Computed values

Task: estimate the evGW0@r2SCAN result for trigonal CdHgZn4Te6 (P3m1).
Answer: calculated Eg^dir 1.415 eV

Task: estimate the OFR2 result for IrRh6In (P4/mmm).
Answer: reflectance (589 nm) 76.47 %, real part of the complex refractive index at 589 nm 2.399, extinction coefficient k at 589 nm 5.406, real part of the complex refractive index at 193 nm 0.947 and extinction coefficient k at 193 nm 1.827